La/K co-doped perovskite SrHfO₃ (1 La_Sr + 1 K_Sr per 8 f.u.), lowest in energy of the configurations tested, no applied stress, space group Pm, referred to pseudocubic axes a ≤ b ≤ c; PBEsol on r2SCAN+rVV10 geometries (remark: not checked against measurements); site-averaged aa component of the K Born effective charge tensor 1.18 e; mean Born effective charge Z*bb of K 1.24 e; average Born effective charge of K along the c axis 1.15 e; site-averaged aa component of the Hf Born effective charge tensor 5.71 e; mean Born effective charge Z*bb of Hf 5.69 e; average Born effective charge of Hf along the c axis 5.69 e